crystal; system; functional; remark; result
ligand-exchange pathway from HfHI₃ + SiH₄ to HfH₂I₂ + SiH₃I in the gas phase; -; ωB97M-V//ωB97X-D3(BJ); not checked against measurements; "reaction enthalpy at 298 K 118.1 kJ/mol; Gibbs energy of reaction at 100 °C and 1 bar 107.2 kJ/mol; Gibbs energy of reaction at 200 °C and 1 bar 103.4 kJ/mol; Gibbs energy of reaction at 300 °C and 1 bar 99.4 kJ/mol; Gibbs energy of reaction at 400 °C and 1 bar 95.2 kJ/mol"
clean InN(11-20); "reaction N2H4(g) → NH2* + NH2* (dissociative adsorption; NH2 goes to the N atom and NH2 to the In atom) at two bonded surface atoms (bare In and bare N), 1.40 nm² cell"; RPBE//r2SCAN+rVV10; "r2SCAN+rVV10 missed its lab check on barriers; a higher saddle may lie on the way"; "activation barrier (from the adsorbed state) 3.04 eV; transition-state energy (relative to the separated reactants) 1.99 eV; reverse barrier 2.82 eV"
SiIOCH(CH₃)₂(ads) → CH₃CH(CH₃)O(ads) + SiI(ads) on mixed-terminated (Si/Ti) Ti₅Si₃(0001); -; RPBE//rev-vdW-DF2; "the program warned about an electronic state; the barrier may be too low, as DFT didn't follow the whole path"; activation barrier from the adsorbed reactant 0.44 eV
gaseous MnCp(CO)(PF3); name: carbonyl(cyclopentadienyl)(trifluorophosphine)manganese; binary-encounter-Bethe (BEB) theory on G0W0 levels//ωB97X-D3(BJ); "not checked against measurements; a ground state's spin is unsure"; "peak total electron-impact ionization cross section 24.8 Å²; electron energy at the peak of the ionization cross section 89 eV"
tetragonal (P42/nmc) ZrO2 with Sn on 6.25% of the cation sites; clamped to the polar phase's (001) plane at -2% biaxial strain, in its own lowest orientation, one quasi-random Zr30Sn2O64 cell; r2SCAN+rVV10; -; "density 6.181 g/cm³; effective polar phonon frequency 201 cm-1"
second intermediate in the aqueous cleavage of the Si-N bond of Si(NHSiH3)(NH2)2-NHSiH3 (a cluster model of silicon nitride) by HF with HCl; "3 further explicit waters, etchant at 1 mol/L, its parts already together, associative path; at this point: adduct"; ωB97M-V/SMD//B3LYP-D4; -; "Si-N Wiberg bond order (bond to the leaving group) 0.65; intrinsic atomic orbital charge on the central Si 1.75 e; intrinsic atomic orbital charge on the leaving N -1.15 e"
reaction Rh(acac)(cod)* → Rh(cod)* + acac* on Rh(211) precovered with 5.6 Al per nm²; 1.78 nm² cell, acac: acetylacetonate, cod: 1,5-cyclooctadiene; RPBE//rev-vdW-DF2; no saddle was found on the path; energy of the proposed path's top relative to the gas-phase reactant -0.39 eV
non-crystalline Zr₂Al₂O₇; reaction Zr-O + NH3 → Zr-NH2 + H-O of one molecule with one Zr-O bond, site: one bond selected for low TS energy, length: 2.17 Å, attacked Zr neighbours: 7 O, leaving O neighbours: 1 Al + 2 Zr, angles to the bond at O: 99°, 138°; PBE0-D3(BJ) on r2SCAN+rVV10 geometries; "barely checked against measurements; a learned potential made the glass; probably about 0.2 eV too low, to judge by coupled cluster on molecules; the search is unsure in glasses with a metal; the attacked bond doesn't fully break"; "transition-state energy (relative to the free gas and the empty glass) 0.91 eV; activation barrier (from the molecule's lowest state beside the bond) 1.24 eV"